[HSE06-D3(BJ) on r2SCAN+rVV10 geometries] bilayer of α-In2Se3-type In2Te3 (fourfold side down) sliding from AbBcA BaAcB to AbBcA CbBaC stacking, stacking listed bottom to top, anions in uppercase (remark: not checked against measurements; a layer's own planes slip at some shifts, so it may keep its form only by symmetry): change in the electrostatic potential step (vacuum above minus below) = -77.3 mV, switchable 2D polarization (half the magnitude of the change in the vertical dipole per area) = 0.342 pC/m